First-principles data

ScTe [P63mc] / PET-OMAD-S (machine-learned potential) / energy relative to the NiAs type structure: 518.9 meV/atom
SC16 GaAs [Pa-3] / WC (remark: doubtful: it includes the strain energy of another functional's geometry) / energy relative to the NiAs type structure: -177.5 meV/atom
hexagonal WN [P-6m2] / MACE-MPA-0 (machine-learned potential) / energy relative to the NiAs type structure: -38.51 meV/atom
WC-type MoN / r²SCAN+rVV10 (remark: doubtful: it includes the strain energy of another functional's geometry) / energy relative to the NiAs type structure: 76.85 meV/atom
ZrN [P63/mmc], starting from the P63mc structure / MACE-MPA-0 (machine-learned potential) / energy relative to the NiAs type structure: 0.000 meV/atom
TiTe [F-43m] / WC (remark: doubtful: it includes the strain energy of another functional's geometry) / energy relative to the NiAs type structure: 607.6 meV/atom
CrSe [F-43m] / PET-OMat-S (machine-learned potential) / energy relative to the NiAs type structure: 110.7 meV/atom